GGA-PBEsol predicts that the (001) MoAlB MAB phase surface (6.2 Å thick film) has a N(E) within ~0.2 eV of EF of 0.682 states/eV per atom. PW91 gives HfTiSi2 in No. 31 a N(E) within ~0.2 eV of EF of 0.277 states/eV per atom. GGA-PBEsol gives the (11-20) surface of HfTaN2 in P-6m2 (6.0 Å film) a N(E) within ~0.2 eV of EF of 0.427 states/eV per atom. RPBE gives the (110) MoReS2Te2 surface in No. 44 (5.0 Å thick film) a N(E) within ~0.2 eV of EF of 0.507 states/eV per atom. GGA-PBEsol predicts that the (100) surface of NaFeAs in P4/nmm (9.7 Å film) (remark: doubtful) has a N(E) within ~0.2 eV of EF of 0.884 states/eV per atom. WC predicts that the (110) Fe5Co4Ni surface in No. 123 (5.9 Å thick film) (remark: doubtful) has a N(E) within ~0.2 eV of EF of 0.774 states/eV per atom and a degree of spin polarisation around EF of -49.19 %. GGA-PBE gives the (110) Ti2Nb5 surface in No. 12 (9.0 Å thick film) a N(E) within ~0.2 eV of EF of 1.499 states/eV per atom. GGA-PBEsol predicts that LaSbTe in No. 129 (remark: doubtful) has a N(E) within ~0.2 eV of EF of 0.174 states/eV per atom. GGA-PBEsol gives the (11-20) surface of YSc in P-6m2 (5.2 Å film) a N(E) within ~0.2 eV of EF of 2.184 states/eV per atom. GGA-PBE gives the (100) surface of Pd5Cu2 in C2/m (16.4 Å film) a N(E) within ~0.2 eV of EF of 1.290 states/eV per atom. GGA-PBE predicts that the (110) CoRhAl2 surface in No. 123 (4.2 Å thick film) has a N(E) within ~0.2 eV of EF of 0.968 states/eV per atom, a degree of spin polarisation around EF of -42.36 % and a highest spin magnetic moment among all atomic sites of 0.927 Bohr magnetons. GGA-PBEsol predicts that the (110) Mn2ZnAl surface in No. 123 (3.8 Å thick film) has a N(E) within ~0.2 eV of EF of 1.050 states/eV per atom, a degree of spin polarisation around EF of -49.21 % and a highest spin magnetic moment among all atomic sites of 3.275 Bohr magnetons.